Calculated properties

formula  space group  case  method  remark  result
free pair of neutral sodium and argon atoms  -  zero of energy at infinitely separated atoms, lowest electronic state obtained  scalar-relativistic CCSD(T)  not checked against measurements  V(r = 0.9 Å) 80.41 eV; V(r = 1 Å) 57.51 eV; V(r = 1.1 Å) 42.05 eV; V(r = 1.2 Å) 30.49 eV; V(r = 1.3 Å) 21.61 eV; V(r = 1.4 Å) 15.03 eV
dissociation of adsorbed CO2 into adsorbed CO and O on Ir(211)  -  -  harmonic transition-state theory on rev-vdW-DF2  this method missed its lab check on barriers  base-10 logarithm of the forward reaction rate constant in s⁻¹ at 200 °C 8.5; base-10 logarithm of the forward reaction rate constant in s⁻¹ at 300 °C 9.2; base-10 logarithm of the forward reaction rate constant in s⁻¹ at 400 °C 9.7; log₁₀(k_−1/s⁻¹), reverse step, per site with θ = 1 for each reacting adsorbate, T = 300 °C -2.3; log10 of the reactive sticking coefficient at 300 °C -1.1
amorphous multicomponent oxide with In, Ga and Zn cations in a mole ratio of 5:1:6  -  O atom (bonded to 2 In and 2 Zn at 1.98 to 2.18 Å), quenched structure 4, no defects  HSE06 on r2SCAN geometries  such values missed their lab check; a learned potential made the glass  ¹⁷O quadrupole coupling C_Q (eQV_zz/h) 3.68 MHz
breakdown of CCC already adsorbed on Al/Ni-terminated NiAl(110) into C2* and adsorbed C  -  -  optB88-vdW//rev-vdW-DF2  not checked against measurements  energy change of the surface reaction, each species adsorbed on its own -0.40 eV
aqueous cleavage of the Ge-Ge bond of Ge(OGeH3)3-GeH3 (a cluster model of germanium under its native oxide) by OH⁻  -  with 3 extra explicit water molecules and 1 M etchant, via an associative route  r2SCAN-D4/SMD//B3LYP-D4  this method missed its lab check  ΔG(separated reactants → reactant complex) at 25 °C 27.0 kJ mol⁻¹; Gibbs free energy of the first transition state (Ge-O bond formation) relative to the separated reactants at 25 °C 46.2 kJ mol⁻¹; relative Gibbs energy of intermediate 1 (adduct, 25 °C, separated reactants = 0) 11.7 kJ mol⁻¹; Gibbs energy change from the separated reactants to transition state 2 (Ge–Ge bond scission) at 25 °C 71.8 kJ mol⁻¹; second-intermediate free energy referenced to the free reactants (bond broken, entering group bonded to the centre, 25 °C) 54.4 kJ mol⁻¹; ΔG(separated reactants → H-transfer TS3) at 25 °C 60.3 kJ mol⁻¹
the gas-phase reaction AsCl3 + H2O → AsCl2(OH) + HCl  -  -  ωB97M-V//PBE0-D3(BJ)  not checked against measurements; the barrier from the reactants' complex may be much higher  ΔH^‡ at 298 K for one step, referenced to isolated reactants 61.8 kJ mol⁻¹; activation Gibbs energy ΔG‡ at 298 K and 1 bar for a single step, with separated reactants as the zero of energy 105 kJ mol⁻¹; activation Gibbs energy ΔG‡ at 500 K and 1 bar for a single step, with separated reactants as the zero of energy 135 kJ mol⁻¹; activation Gibbs energy ΔG‡ at 700 K and 1 bar for a single step, with separated reactants as the zero of energy 166 kJ mol⁻¹
gas-phase reaction Y(OEt)3 + NH3 → Y(NH2)(OEt)2 + EtOH  -  -  PBE0-D3(BJ)  not checked against measurements  ΔrH(298 K) 78.4 kJ mol⁻¹; ΔS of reaction at T = 298 K and p = 1 bar 18 J/(mol K)
amorphous SiO2 with 4.1 OH per nm²  -  reaction [C2F3O2]* + Ru(tmm)(CO)3 → [C2F3O2]Ru(tmm)(CO)2* + CO (Ru(tmm)(CO)3 = tricarbonyl(trimethylenemethane)ruthenium) at a full inhibitor layer of CF3COOH (bound by CF3COOH + OH* → C2O2F3* + H2O; 3.4 per nm²), less one molecule per cell,, 1.45 nm² cell  optB88-vdW//r2SCAN+rVV10  not checked against measurements; one patch of a glass that a learned potential made; the slab has a lower form  reaction energy to the adsorbed products, relative to the separated reactants 0.78 eV; overall energy change of reaction from isolated reactants to isolated products 1.03 eV
SiH(NMe2)3 adsorbed on TiN(111), with a full layer of O in the places of the next N  -  coverage 1.08 per nm², intact  r2SCAN+rVV10  not checked against measurements; an idealized termination; at best metastable, as a reacted form is lower in r2SCAN+rVV10; a bond of the surface opens  adsorption energy E_ads (negative = exothermic) -1.48 eV
Ta  Im-3m  Pd on Ta's site  RPBE + defect scattering theory  -  dilute-limit defect resistivity per at.% 3.07 μΩ cm per at.%
non-polar orthorhombic (Pbcn) HfO2 with Y on 6.25% of the cation sites and Ta on 6.25% of the cation sites  -  stress-free, one quasi-random Hf28Y2Ta2O64 cell  r2SCAN+rVV10  -  average effective coordination number of Y 5.8; average bond length of Y 2.221 Å; average effective coordination number of Hf 5.8; average bond length of Hf 2.080 Å; average effective coordination number of Ta 5.7; average bond length of Ta 1.987 Å
cubic RuAl (ruthenium aluminide)  Pm-3m, #221  free-standing 1.9 nm thick (110) film, 9 layers of atoms, upper face decorated with ordered hydrogen adatoms (7.9 nm⁻²), J ∥ [1-10], T = 300 K  DFT-r2SCAN  not checked against measurements; a slightly lower magnetic state may exist  ballistic conductance per unit width for a Fermi level shift of -0.2 eV 23.6 G₀/nm; ballistic conductance per unit width for a Fermi level shift of -0.1 eV 22.5 G₀/nm; ballistic conductance per unit width for a Fermi level shift of +0.1 eV 18.9 G₀/nm; ballistic conductance per unit width for a Fermi level shift of +0.2 eV 16.4 G₀/nm
free pair of neutral potassium and arsenic atoms  -  zero of energy at infinitely separated atoms, lowest electronic state obtained  scalar-relativistic ωB97M-V  not checked against measurements  V(r = 1.1 Å) 74.80 eV; V(r = 1.2 Å) 49.45 eV; V(r = 1.3 Å) 32.81 eV; V(r = 1.4 Å) 21.94 eV; V(r = 1.5 Å) 14.83 eV; V(r = 1.6 Å) 10.13 eV
a-InGaZnO4 with OH coverage of 6.9 nm⁻²  -  O atom (in HMoO3; bonded to Mo; accepting an H bond from O) of the adsorbed product of the step O-MoO2Cl* + H2O → O-MoO2(OH)* + HCl (earlier: MoO2Cl2 binds at O-H and loses Cl as HCl), adsorption density 0.86 nm⁻²  r2SCAN+rVV10  one small patch, and a learned potential made the glass; the surface is metastable, as it has a lower form; the product may have lower forms  internuclear distance of the oxygen-molybdenum bond 1.70 Å; d(H···A) of the H-bond accepted from O 2.03 Å; vertical distance above the highest heavy atom of the adsorbate-free surface 1.0 Å
hydrogen-terminated Si(110) surface  -  reaction H* + H* → H2(g) (recombinative desorption) at two bonded surface atoms (Ge-H and Ge-H), in-plane supercell area 1.25 nm²  transition-state theory on r2SCAN+rVV10  this method missed its lab check on barriers; a higher saddle may lie on the way; other bonds change too; the surface rearranged as it relaxed  lg(k/s⁻¹) at 400 °C -4.3; lg(k/s⁻¹) at 600 °C -0.1; lg(k/s⁻¹) at 800 °C 2.5; lg(k/s⁻¹) at 1000 °C 4.3
gaseous Si(NHMe)⁻  -  triplet, anion of: (methylamido)silicon  r2SCAN-D4//ωB97X-D3(BJ)  a ground state's spin is unsure; the ion is at best metastable  S–T gap E_singlet − E_triplet (without ZPVE) 0.06 eV